Computed values

TbNbO4 [C2/c]; r2SCAN shifted to the HSE06 gap; refractive index at 589 nm (along b): 2.09; refractive index at 589 nm (nearly perpendicular to the bc plane): 2.12; refractive index at 589 nm (at 8° from c): 2.21
AgInGaBi [F-43m]; r²SCAN; energy of formation: 0.16 eV/atom
RbFeF3 [Cmmm]; HSE06; calculated band gap: 4.11 eV
SrMgCd2F8 [P2/m]; r²SCAN; calculated band gap: 4.93 eV
La2PtGa [P21/m]; r²SCAN; elastic constant (C11): 79.9 GPa; elastic constant (C12): 52.2 GPa; elastic constant (C13): 50.5 GPa; elastic constant (C22): 95.2 GPa; elastic constant (C23): 68.9 GPa; elastic constant (C33): 80.2 GPa
RbInO2 [R-3m]; r2SCAN + spin-orbit coupling; r2SCAN gap with the coupling: 2.77 eV
AcPuO5H [C2/c]; r²SCAN; energy of formation: -2.70 eV/atom
Rb2AgHg [P21/m]; r²SCAN; permittivity at 633 nm (ε1): 1.8; permittivity at 633 nm (ε2): 9.9
HfZrFe [C2/m]; r²SCAN; plasma frequency: 2.41 eV; rms Fermi velocity: 2.45 ×10⁵ m/s; resistivity times mean free path: 22.4 ×10⁻¹⁶ Ω m²; lowest plasma frequency: 1.84 eV; highest plasma frequency: 3.12 eV; resistivity times mean free path along best axis: 14.0 ×10⁻¹⁶ Ω m²
Ti3AgC [Pm-3m]; r²SCAN; elastic constant (C11): 352 GPa; elastic constant (C12): 71.0 GPa; elastic constant (C44): 101 GPa
Li3PtIn3O8 [R-3m]; HSE06; calculated band gap: 3.73 eV
Pb4O2SCl2 [C2/m]; r2SCAN+rVV10 shifted to the HSE06 gap; calculated onset above band gap: 0.16 eV; onset of direct absorption at 10 per μm: 3.43 eV; direct absorption at 589 nm: 0.00 per μm; efficiency of an ideal solar cell 0.5 μm thick by direct absorption: 11.6 %
La2Ni3PtGe4 [P-4m2]; r²SCAN; states at Fermi level with spin-orbit coupling: 0.52 per eV per atom
CaIn2SnBi2 [Pmc21]; r2SCAN+rVV10; plasma frequency: 3.32 eV; rms Fermi velocity: 5.60 ×10⁵ m/s; resistivity times mean free path: 27.3 ×10⁻¹⁶ Ω m²; lowest plasma frequency: 2.50 eV; highest plasma frequency: 4.20 eV; resistivity times mean free path along best axis: 18.9 ×10⁻¹⁶ Ω m²
Ca2YRh9 [R-3m]; r²SCAN; permittivity at 633 nm (ε1): -13; permittivity at 633 nm (ε2): 27
Ti4RhC2Se [P-6m2]; r²SCAN; interband ε2 (0.5 eV): 70; interband ε2 (0.75 eV): 43; interband ε2 (1 eV): 37; interband ε2 (1.25 eV): 34; interband ε2 (1.5 eV): 21; interband ε2 (2 eV): 17
Fr2AgBiI6 [Fm-3m]; r2SCAN+rVV10; mean Bader charge (Fr): 0.85 e; mean Bader charge (Ag): 0.42 e; mean Bader charge (Bi): 1.15 e; mean Bader charge (I): -0.55 e
Mg4NiCu2 [R-3m]; r²SCAN; electrons per atom (filled shells, Ni 3d): 9.1; band centre from the Fermi level (filled shells, Ni 3d): -1.45 eV; electrons per atom (filled shells, Cu 3d): 9.9; band centre from the Fermi level (filled shells, Cu 3d): -3.19 eV
ScIn(BO3)2 [R-3]; r²SCAN; shear modulus: 82.4 GPa; Young's modulus: 214 GPa; Poisson ratio: 0.30; density: 4.49 g/cm³; hydrostatic bulk modulus: 168 GPa; universal anisotropy index: 0.67
La6C2NSe3 [C2/m]; r²SCAN; states at the Fermi level: 0.23 per eV per atom
Ti3Pt4Sb4 [I-42m]; r²SCAN; electrons per atom (filled shells, Ti 3d): 2.8; band centre from the valence band top (filled shells, Ti 3d): -1.96 eV; electrons per atom (filled shells, Pt 5d): 9.0; band centre from the valence band top (filled shells, Pt 5d): -3.99 eV; electrons per atom (filled shells, Sb 5s): 1.6; band centre from the valence band top (filled shells, Sb 5s): -9.76 eV
Ni3AuAl2 [P4/mmm]; r²SCAN; nearest neighbours (Ni–Al): 2.42 Å; nearest neighbours (Ni–Au): 2.68 Å
Ca3InSb3 [Pnma]; r2SCAN+rVV10; band centre from the valence band top (filled shells, Sb 5p): -2.06 eV
CaScPuO6 [P-31c]; r2SCAN+U; quadrupole coupling size (Sc): 12.5 MHz; highest NQR line (Sc): 2.67 MHz; field gradient Vzz (O): 4.91 ×10²¹ V/m²; field gradient's asymmetry (O): 0.22; quadrupole coupling size (O): 3.04 MHz; highest NQR line (O): 0.903 MHz